First-principles data

baddeleyite-type HfO2, Cu_i–Sr_Hf complex, charge 0, spin 1/2, about C1 symmetry, nucleus: Cu with 4 O at 1.90 to 1.93 Å and 2 Hf at 2.55 Å, part of the defect and with the most spin by DD-PBE0 on HSE06 geometries (remark: not checked against measurements) => CQ(⁶³Cu) 13.8 MHz
sapphire (Al2O3), Cu_i–Ga_Al complex, charge +3, spin 1, about C1 symmetry, nucleus: Cu with 6 O at 1.90 to 1.92 Å and 1 Al at 2.28 Å, part of the defect and with the most spin by r²SCAN on HSE06 geometries (remark: not checked against measurements) => CQ(⁶³Cu) 3.81 MHz
ZnO, Mg_Zn–Cu_Zn complex, charge +1, spin 1, about C1 symmetry, nucleus: Cu with 4 O at 1.89 to 1.90 Å, part of the defect and with the most spin by hybrid DFT (HSE06) (remark: not checked against measurements) => CQ(⁶³Cu) -60.3 MHz, nuclear quadrupole coupling asymmetry η 0.10